clean Ru(0001) vs. AlN(0001) with 75% of the surface Al atoms terminated by NH₂ and 25% by NH₃, initial uptake of tricarbonyl(trimethylenemethane)ruthenium after the inhibitor butylphosphonic acid (100 Pa; a layer with a one-molecule gap in each cell wherever it stays), partial pressure of the precursor: 10 Pa | transition-state theory on r²SCAN+rVV10 (no better than guessing on published processes) (remark: this method missed its lab check on sticking probabilities; first steps on ideal surfaces, not a film's selectivity; this approach missed its lab check on selectivity; uptake on AlN may be too low; uptake on Ru(0001) is rough) | log10 of the ratio of the uptake rate on Ru(0001) to that on AlN at 150 °C -3.5 | log10 of the ratio of the uptake rate on Ru(0001) to that on AlN at 250 °C -3.1